SevenNet-l3i5 (machine-learned potential) run on PbFe2SnO6 (space group Pmn21) (remark: not the ground state) finished: V/N = 12 Å^3/atom
SOGGA run on Ag₇Rh (space group Fm3̄m, No. 225) finished: E_form = 0.1 eV/atom